Calculated properties

the first intermediate in the aqueous oxidation of the Si-As bond of SiH2(OH)-AsH2 (a cluster model of arsenic-doped silicon) by H2O2 with F⁻, 3 further explicit waters, etchant at 1 mol/L, its parts already together, multistep oxidation; at this point: adduct; B3LYP-D4/C-PCM; Si-As bond distance (bond to the leaving group) 2.607 Å; Si–F bond distance (new bond) 1.731 Å; ∠(new ligand–central atom–leaving group) 175 deg